First-principles data

Q: What does DFT-PBE give for the (110) surface of CuSe2 (space group Pnnm) (7.9 Å film)?
A: The DOS within ~0.2 eV of E$_F$ is 0.522 states/eV per atom.

Q: What does DFT-r2SCAN give for the (001) surface of Ta2NbSi6 (space group C222) (19.8 Å film)?
A: The DOS within ~0.2 eV of E$_F$ is 0.531 states/eV per atom.

Task: estimate the DFT-PBE result for the (0001) surface of Li3Ga2 (space group R-3m) (9.2 Å film).
Answer: DOS within ~0.2 eV of E$_F$ 0.471 states/eV per atom

Q: What does DFT-PBE give for a (111)-oriented surface of L12 NbCo$_3$ (6.2 Å film)?
A: The DOS within ~0.2 eV of E$_F$ is 1.731 states/eV per atom.

Q: What does DFT-PBE give for a (110)-oriented surface of zinc-blende InBi (14.5 Å film) (remark: doubtful)?
A: The DOS within ~0.2 eV of E$_F$ is 0.054 states/eV per atom.

Q: What does WC give for trigonal Al1 In1 N1 Sb1 (space group P3m1)?
A: The DOS within ~0.2 eV of E$_F$ is 0.230 states/eV per atom.

Q: What does SCAN give for 4H-Au (space group P63/mmc)?
A: The DOS within ~0.2 eV of E$_F$ is 0.278 states/eV per atom and the ⟨v$_F$⟩ is 13.76 10⁵ m/s.

Q: What does DFT-PBEsol give for tetragonal Al2 Co1 Ru1 (space group P4/mmm)?
A: The DOS within ~0.2 eV of E$_F$ is 0.559 states/eV per atom and the ⟨v$_F$⟩ is 3.905 10⁵ m/s.